Compound & Space group & Method & Electric field gradient V$_{zz}$ at Ga [×10²¹ V/m²] & Electric field gradient asymmetry η at the gallium nucleus & Magnitude of C$_Q$(Ga) [MHz] & max. NQR freq. (Ga) [MHz] \\
\hline
Ba-Pt-Ga compound Ba$_2$Pt$_3$Ga & Pmm2, orthorhombic & r2SCAN & 14.1 & 0.23 & 58.3 & 29.4 \\